NaAu3SnTe4 (P-43m)
functional: SevenNet-l3i5 (machine-learned potential)
volume: 34.3 Å^3/atom